Calculated properties

HSE06 run on monoclinic HfO2, substitutional C impurity at the O site, charge -1, spin 1/2, on the O site with 4 Hf at a mean 2.20 Å, about C1 symmetry, nucleus: Hf with 6 O at 2.05 to 2.29 Å and 1 C at 2.18 Å, 2.18 Å from the atom with the most spin (remark: this charge is never the stable one; the isotropic part lacks core polarization) finished: isotropic ¹⁷⁷Hf hyperfine coupling a = 36.3 MHz, axial ¹⁷⁷Hf hyperfine coupling b (A∥ = a + 2b) = 5.32 MHz